Calculated properties

At the transition-state theory on r²SCAN+rVV10 level, the reaction [C4H10O3P]* + Mo(cht)(CO)3 → [C4H10O3P]Mo(cht)(CO)2* + CO (Mo(cht)(CO)3 = tricarbonyl(cycloheptatriene)molybdenum) at a full inhibitor layer of butylphosphonic acid (bound by BuPO3H2 + OH* → PC4H10O3* + H2O; 5.4 per nm²), less one molecule per cell, on a-Al<sub>2</sub>O<sub>3</sub> (7.2 OH/nm²) (surface cell area 1.11 nm², p = 10 Pa) (remark: not checked against measurements; an unconfirmed saddle; one patch of a glass that a learned potential made; the reference layer relaxed to a lower form; the slab has a lower form; with estimated vibrations) shows a Arrhenius activation energy of the reaction from the adsorbed state (250 °C) of 2.11 eV, a log10 of the prefactor of the reaction from the adsorbed state in s⁻¹ (250 °C) of 11.8, a log10 of the rate constant of the reaction from the adsorbed state in s⁻¹ (250 °C) of -8.5, a log10 of the reverse rate constant in s⁻¹ (250 °C) of 11.4 and a log10 of the reaction probability per collision (250 °C) of -20.8.

According to r²SCAN+rVV10, vacancy-compensated N-doped HfO<sub>2</sub> (monoclinic, P21/c) with 3.12% N on anion sites and 1.56% vacancies on O sites (in-plane lattice fixed to that of the (111)-oriented polar phase under +2% biaxial strain, own lowest-energy orientation, Hf<sub>32</sub>O<sub>61</sub>N<sub>2</sub> supercell) (remark: not checked against measurements) has a mean static permittivity (at fixed strain) of 18.2, a static permittivity normal to the film (at fixed strain, with its long axis at about 55° to the film's normal, its twofold axis at about 55° to the film's normal and the normal within its obtuse angle) of 18.9, a mean optical permittivity of 4.78, a lowest principal static permittivity (at fixed strain) of 15.5, a middle principal static permittivity (at fixed strain) of 19.1 and a highest principal static permittivity (at fixed strain) of 20.1.

According to rev-vdW-DF2, an adlayer of chd on Rh(111) (1.57 nm² cell, chd: 1,3-cyclohexadiene) (remark: a forced packing, past saturation) has a work function (3.2 per nm²) of 3.80 eV and a mean Bader charge per adsorbate (3.2 per nm²) of -0.23 e.

At the DFT-r2SCAN level, a Zn atom (bonded to 4 O at 1.92 to 2.22 Å) in low-density amorphous structure of InGaZnO<sub>4</sub> at 5.24 grams per cubic centimetre (pristine, quenched model 2) (remark: such values missed their lab check; a learned potential made the glass; the sign means little, as η is near 1) shows a quadrupole coupling C_Q of ⁶⁷Zn of 27.7 MHz and a field-gradient asymmetry η of 0.93.

According to HISS, nitrogen substituting for oxygen in amorphous indium gallium oxide with In:Ga = 3:1 (remark: a learned potential made the glass; not checked against measurements, and a related check on crystals missed) has a standard deviation over sites of the reaction energy of filling the O vacancy (from ½N2, charge +2 when empty and -1 when filled, Fermi level at the conduction band minimum) of 0.74 eV.

At the PBEsol on rescaled r²SCAN geometries level, a free-standing wire, 1.14 nm across and running along [2-1-10], of tantalum nitride (TaN) in P-6m2 (periodic Ta<sub>14</sub>N<sub>14</sub> cell of 28 atoms, current parallel to the wire, at 300 K) (remark: not checked against measurements) shows a ballistic conductance of 5.93 G₀, a ballistic conductance per cross-sectional area of 0.451 ×10¹⁵ S/m², a ratio to the bulk's ballistic conductance per area of 9.72, a ratio to the bulk's conductivity (at the same constant relaxation time) of 8.95 and a share of the ballistic conductance in the majority spin channel of 48 %.

According to scalar-relativistic r²SCAN, an isolated pair of neutral Mg and Sb atoms (lowest electronic state found, spin-unrestricted) has a net number of unpaired spins (0.6 Å apart) of 1, a net number of unpaired spins (0.7 Å apart) of 1, a net number of unpaired spins (0.8 Å apart) of 1, a net number of unpaired spins (0.9 Å apart) of 1, a net number of unpaired spins (1 Å apart) of 1 and a net number of unpaired spins (1.1 Å apart) of 1.

At the ωB97M-V without VV10//ωB97X-D3(BJ) level, gaseous Ca(OH)2 (name: dihydroxocalcium) (remark: not checked against measurements) shows a mean static electronic polarizability of 5.41 Å³.

According to r²SCAN+rVV10//rev-vdW-DF2, dissociation of adsorbed SiH<sub>2</sub>OC(CH<sub>3</sub>)(CHC(CH<sub>3</sub>)(O)) into adsorbed SiHOC(CH<sub>3</sub>)(CHC(CH<sub>3</sub>)(O)) and an adsorbed H atom on the (0001) surface of Co (remark: the same calculation in rev-vdW-DF2 missed its lab check; the barrier may be far too high, as the path may not begin at the reactant's lowest pose) has an activation barrier from the adsorbed reactant of 0.41 eV.

At the rev-vdW-DF2 level, the reaction CH3CH2CH3* → CH3CH2CH2* + H* on Si-terminated C49-TiSi2(021) (axes a < c < b) (remark: this method missed its lab check) shows an activation barrier from the adsorbed reactant of 1.52 eV and an energy of the transition state relative to the gas-phase reactant of 1.24 eV.

At the r²SCAN with a full core hole level, an O atom (neighbours Ga at 1.95 Å (which has 3 O), In at 2.23 Å (6 O), In at 2.23 Å (6 O), In at 2.37 Å (6 O); 2.6 Å from the defect) at an O vacancy (charge 0; the missing O was bonded to 1 In and 2 Ga; nearest metals Ga at 1.7 Å, Ga at 1.7 Å, In at 2.5 Å, In at 2.9 Å and Ga at 3.2 Å) in amorphous In-Ga-O with In:Ga = 1:1 (broadening of 1 eV, energy axis shifted so the ZnO peak matches experiment) (remark: such values missed their lab check; a learned potential made the glass) shows an onset of the O K-edge absorption (where the cross-section reaches 0.25 Mb) of 531.71 eV, a centroid of the O K-edge absorption (over 528 to 548 eV) of 537.94 eV, a peak energy of the O K-edge absorption (1st of 2 peaks) of 532.9 eV and a peak energy of the O K-edge absorption (2nd of 2 peaks) of 538.9 eV.

At the optB88-vdW//rev-vdW-DF2 level, Mo(N(CH<sub>3</sub>)<sub>2</sub>)* → Mo* + N(CH<sub>3</sub>)<sub>2</sub>* on Mo(321) (remark: the same calculation in rev-vdW-DF2 missed its lab check) shows an activation barrier from the adsorbed reactant of 0.35 eV.

According to ωB97M-V/C-PCM//B3LYP-D4, the aqueous-phase reaction of HF and H<sub>3</sub>O⁺ with the Si cluster model SiH<sub>2</sub>(SiH<sub>3</sub>)-SiH<sub>3</sub> that breaks the Si–Si bond (3 extra explicit H2O, [preassociated etchant] = 1 M, direct route, no adduct) (remark: this method missed its lab check) has a Gibbs energy of the reactant complex relative to the separated reactants (25 °C) of 40.8 kJ/mol, a Gibbs energy of the transition state relative to the separated reactants (Si-F forms, Si-Si breaks and 3 H transfers, 25 °C) of 159.1 kJ/mol and a Gibbs energy of the product complex relative to the separated reactants (25 °C) of -45.6 kJ/mol.

According to PBEsol on r²SCAN+rVV10 geometries, a shorted capacitor of polar (Pca21) HfO2 (111) between Al(111) electrodes (6 cation planes thick, fcc Al strained to fit the film, abrupt single-domain model, polarization counted from cubic fluorite) (remark: the same calculation in HSE06 missed its lab check) has an electron barrier (interface that the polarization points away from) of 1.07 eV, an electron barrier (interface that the polarization points toward) of 1.22 eV, a hole barrier (interface that the polarization points away from) of 3.31 eV and a hole barrier (interface that the polarization points toward) of 3.15 eV.

According to r²SCAN+rVV10, Mn adatom on free-standing tetravacancy graphene (missing one C and its 3 nearest neighbours) (adsorption site, 68-atom periodic sheet) has a work function (on the atom's side) of 4.38 eV.

At the ωB97M-V/C-PCM//B3LYP-D4 level, the solution reaction H<sub>2</sub>O + Ti(OH)<sub>3</sub>(OTiF(OH)<sub>2</sub>) → TiF(OH)<sub>3</sub> + Ti(OH)<sub>4</sub> (solvent: water) (1 molar in pure water, molecules treated as undissociated, explicit solvent omitted) (remark: checked against only a few measurements) shows a Gibbs energy of reaction at 25 °C of 3.8 kJ/mol.

According to r²SCAN+rVV10, O-substituted wurtzite Al<sub>0.67</sub>Sc<sub>0.33</sub>N (anion-site fraction 6.25%) with compensating cation vacancies (cation-site fraction 2.08%) (unstressed, one Al<sub>31</sub>Sc<sub>16</sub>N<sub>45</sub>O<sub>3</sub> SQS, +P to −P along the lowest unconstrained path located, 48 f.u. switched) has a volume per cation site (at the transition state) of 23.19 Å³, a c/a ratio (at the transition state) of 1.511 and a calculated band gap (at the transition state) of 3.26 eV.

At the B3LYP-D4/C-PCM with no outer waters level, [Al(C<sub>4</sub>H<sub>5</sub>O<sub>6</sub>)(H<sub>2</sub>O)<sub>4</sub>]²⁺ in aqueous solution (octahedral, singlet, ligand bound by 1 alcohol OH and 1 carboxyl O, protonated at alcohol O, carboxyl O and coordinated alcohol O; ligand, in any protonation state: L-tartrate) shows a O-H bond length of the most positive H of 0.973 Å, a zero-point energy of 547.0 kJ/mol and a coordination number of Al of 6.

At the DFT-r2SCAN level, an In atom (neighbours O at 2.05, 2.08, 2.16, 2.22 and 2.25 Å; nearest metal Zn at 3.02 Å; 2.57 Å from the defect) at interstitial H (charge +1; as a hydroxyl; nearest metals In at 2.6 Å, Ga at 2.6 Å, In at 2.6 Å, Ga at 2.6 Å and In at 2.9 Å) in amorphous multicomponent oxide with In, Ga and Zn cations in a mole ratio of 2:1:1 (remark: such values missed their lab check, which had only other elements; a learned potential made the glass; includes a lasting rearrangement of the glass; the sign means little, as η is near 1) shows a quadrupole coupling C_Q of ¹¹⁵In of -315 MHz and a field-gradient asymmetry η of 0.96.

According to DFT-HSE06, vanadium on a lattice site in c-silicon (charge -1, spin 1, about Td symmetry, nucleus: Si with 4 Si at 2.34 to 2.36 Å, 3.88 Å from the atom with the most spin, mean of 12 alike) (remark: the isotropic part lacks core polarization) has a principal ²⁹Si hyperfine value (smallest in size) of -8.52 MHz, a principal ²⁹Si hyperfine value (middle in size) of -8.65 MHz and a principal ²⁹Si hyperfine value (largest in size) of -9.85 MHz.

At the DFT-PBEsol level, a single Cu adatom at a close-packed step, with Ag in every second site of its edge, of Cu(100) (remark: the adatom is metastable, as it's lower once it enters or rearranges the surface; the added element's arrangement is assumed) shows an energy at the step's foot relative to the terrace of -0.489 eV.

According to CCSD(T)//ωB97X-D3(BJ), the gas-phase dissociative electron attachment e⁻ + AsH2Et → AsH2⁻ + C2H5 (remark: not checked against measurements) has a thermochemical threshold energy at 0 K of 1.32 eV.

According to DFT-HSE06, chlorine substituting for oxygen in amorphous indium gallium zinc oxide (In:Ga:Zn = 2:2:1) (O site with Ga–O = 1.86 Å and In–O = 2.09, 2.23 Å before defect formation, E<sub>F</sub> = E<sub>CBM</sub>, chemical potentials from ½Cl<sub>2</sub> and ½O<sub>2</sub>) (remark: a learned potential made the glass; not checked against measurements; one site in one model) has a formation energy (charge +1) of 1.07 eV.

According to transition-state theory on optB88-vdW//r²SCAN+rVV10, the reaction [CHO2]* + Hf(NMe2)4 → NMe2* + [CHO2]Hf(NMe2)3 (Hf(NMe2)4 = tetrakis(dimethylamido)hafnium) at a full inhibitor layer of HCOOH (bound by HCOOH + NH2* → CHO2* + NH3; 4.3 per nm²), less one molecule per cell, on non-crystalline Si<sub>3</sub>N<sub>4</sub> with 4.3 surface NH<sub>2</sub> and 4.3 surface NH per square nanometer (surface cell area 1.16 nm², p = 10 Pa) (remark: not checked against measurements; an unconfirmed saddle; its edge-sharing tetrahedra may be unusually reactive; one patch of a glass that a learned potential made; the slab has a lower form; with estimated vibrations) has a log10 of the net rate per site in s⁻¹, ignoring competing reactions (150 °C) of -3.4, a log10 of the net rate per site in s⁻¹, ignoring competing reactions (250 °C) of -3.8 and a log10 of the net rate per site in s⁻¹, ignoring competing reactions (350 °C) of -4.1.

At the r²SCAN+rVV10//rev-vdW-DF2 level, the reaction AlH(Cp)* → AlH* + (Cp)* on Al/Co-terminated CoAl(110) (remark: the same calculation in rev-vdW-DF2 missed its lab check; the slab's lower magnetic state isn't used) shows an activation barrier from the adsorbed reactant of 0.89 eV.

At the HSE06 on r²SCAN+rVV10 geometries level, a polar o-phase (Pca21) ZrO<sub>2</sub> (001) film with 6 layers of metal ions and vacuum on both sides (polar axis along c, under +3% biaxial strain, 1 OH⁻ adsorbed on the positive surface and 1 H⁺ on the negative surface per 28 Å² cell) (remark: not checked against measurements) shows an energy of the equally strained crystal that it was cut from relative to the bulk monoclinic (P21/c) phase without strain of 143.4 meV per cation.

At the DFT-r2SCAN level, a self-supporting film (orientation (0001), thickness 1.71 nm) of ruthenium (Ru) in P6<sub>3</sub>/mmc (8 layers of atoms, upper face decorated with ordered hydrogen adatoms (7.9 nm⁻²), J ∥ [1-100], T = 300 K) (remark: not checked against measurements) shows a ballistic conductance per width (Fermi level shifted by -0.2 eV) of 30.5 G₀/nm, a ballistic conductance per width (Fermi level shifted by -0.1 eV) of 31.0 G₀/nm, a ballistic conductance per width (Fermi level shifted by +0.1 eV) of 31.1 G₀/nm and a ballistic conductance per width (Fermi level shifted by +0.2 eV) of 32.8 G₀/nm.

At the PW6B95-D3(BJ) on a saddle from the learned potential OrbMol-v2 level, the gas-phase reaction between SiHCl<sub>3</sub> and OH yielding SiCl<sub>3</sub> and H<sub>2</sub>O by abstraction (remark: not checked against measurements; DFT didn't confirm this saddle) shows a transition-state electronic energy relative to the separated reactants (doublet path) of -7.6 kJ/mol.

At the PBE0-D3(BJ)//ωB97X-D3(BJ) level, the F⁻ + NbCl<sub>4</sub>⁺ ion-pair channel of gas-phase NbFCl<sub>4</sub> under electron impact (remark: not checked against measurements) shows a thermochemical threshold energy at 0 K of 8.96 eV.

According to scalar-relativistic r²SCAN, an isolated pair of neutral H and Nb atoms (lowest electronic state found, spin-unrestricted) has a net number of unpaired spins (0.05 Å apart) of 6, a net number of unpaired spins (0.07 Å apart) of 6, a net number of unpaired spins (0.1 Å apart) of 6, a net number of unpaired spins (0.125 Å apart) of 6, a net number of unpaired spins (0.15 Å apart) of 6 and a net number of unpaired spins (0.2 Å apart) of 6.

According to ωB97X-D3(BJ), gaseous W(C2Me2)(CO)4⁻ (doublet, anion of: (2-butyne)tetracarbonyltungsten) has a zero-point energy of 3.197 eV.

According to r²SCAN+rVV10, the etch step (*O)SiF3 + PF5(g) → *OPF4 + SiF4(g) (PF5 breaking the last Si-O back bond; once the site has reacted with 1 HF) on hydroxylated α-quartz SiO<sub>2</sub>(0001) (9.7 geminal silanols/nm²) (cell area 1.44 nm²) (remark: not checked against measurements; other bonds change too) has a reaction energy (from the separated reactants to the separated products) of -0.24 eV and a reaction energy (from the separated reactants to the adsorbed products, before desorption) of 1.48 eV.